PBEsol+DMFT run on MnCuIn₂S₄ (Pmm2) finished: largest screened d-shell local moment in the paramagnetic phase = 3.908 Bohr magnetons, largest instantaneous d-shell moment m_inst = 3.972 Bohr magnetons